We ran RPBE ΔSCF on r2SCAN+rVV10 geometries on a surface Ru atom (bonded to H and 9 Ru; level with the adsorbate-free surface's top heavy atom) beside intact adsorbed Hf(OiPr)4 on pristine ruthenium (0001) substrate (areal coverage of 0.63 per square nanometer) (remark: its lab check passed, but had no case like this) and found that its core-level Ru 3d5/2 binding energy (from the Fermi level, calibrated to one measured line) is 279.64 eV and its core-level Ru 3d5/2 binding-energy shift (relative to the substrate's own line) is -0.36 eV.